| Compound | Space group | Case | Theory | Result |
|---|---|---|---|---|
| Cu2ZnO4 | R3m, no. 160 | Ga_{Zn} defect (6-fold site), 1-in-4 replacement | PBEsol | energy of substitution -2.17 eV |
| ZrMoN2 | P31m | - | PBEsol | arithmetic mean of the Voigt and Reuss shear moduli 156.1 GPa; polycrystalline Young's modulus (Hill) 395.5 GPa; elastic tensor component C11 458.9 GPa; elastic tensor component C12 203.6 GPa; elastic tensor component C13 156.3 GPa; elastic tensor component C33 602.3 GPa |
| HfTi4Al2C3 | R-3m, no. 166 | - | r²SCAN+SOC | electronic density of states near the Fermi level (within about 0.4 eV) 0.315 states/eV per atom |
| Ba4SrZn5(110) surface | P4/mmm, no. 123 | film thickness 11.2 Å | r2SCAN | mean nearest-neighbor separation 3.324 Å; vertical distance between the film's topmost and bottommost nuclei 8.825 Å; shortest interatomic contact 3.211 Å |